Calculated properties

1. BiLaLi2S2Se2 [P2/m]: DFT-PBEsol CBM effective mass 0.36 m_e
2. CsNbS2 [P-6m2]: DFT (r2SCAN) (remark: doubtful: the gap is so narrow that the bands may be inverted) CBM effective mass 0.76 m_e
3. SrMg5N2Sb2 [I4/mmm]: hybrid DFT (HSE06) CBM effective mass 0.13 m_e
4. F3S2SeY3 [R32]: DFT (r2SCAN) CBM effective mass 0.36 m_e